| Crystal | Case | Functional | Remark | Result |
|---|---|---|---|---|
| amorphous In-Ga-Zn oxide (In:Ga:Zn = 2:3:1) | Ga atom (bonded to 4 O at 1.81 to 1.90 Å), defect-free, quenched sample 7 | HSE06 on r²SCAN geometries | such values missed their lab check; a learned potential made the glass | ⁷¹Ga quadrupolar coupling constant C_Q -21.6 MHz |
| a-GaZnO (Ga:Zn = 5:1) | Ga atom (neighbours O at 1.80, 1.86 and 1.94 Å; H at 1.55 Å; nearest metal Ga at 2.84 Å; 1.55 Å from the defect) at interstitial H (charge -1; as H on metal; nearest metals Ga at 1.5 Å, Zn at 2.1 Å, Ga at 2.5 Å, Ga at 2.8 Å and Ga at 2.9 Å) | r2SCAN | such values missed their lab check; a learned potential made the glass; usually not the lowest form at this charge | ⁷¹Ga quadrupolar coupling constant C_Q 26.3 MHz; η (EFG) 0.37 |
| a-InGaO (In:Ga = 1:5) | Ga atom (bonded to 5 O; 2.47 Å from the defect) at interstitial H (charge -1; as a hydroxyl; nearest metals Ga at 2.4 Å, Ga at 2.5 Å, Ga at 2.5 Å, Ga at 2.7 Å and Ga at 2.8 Å) | LAK on r²SCAN geometries | such values missed their lab check; a learned potential made the glass; metals trap two of the electrons, and in HSE06 such forms are almost never as stable as charge +1 | ⁷¹Ga quadrupolar coupling constant C_Q 10.3 MHz |
| a-GaZnO (Ga:Zn = 1:1) | Ga atom (bonded to 5 O; to 4 O without the defect; 2.49 Å from the defect) at interstitial H (charge +1; as a hydroxyl; nearest metals Zn at 2.5 Å, Ga at 2.5 Å, Ga at 2.5 Å, Ga at 2.6 Å and Zn at 2.8 Å) | LAK on r²SCAN geometries | such values missed their lab check; a learned potential made the glass; includes a lasting rearrangement of the glass | ⁷¹Ga quadrupolar coupling constant C_Q 24.1 MHz |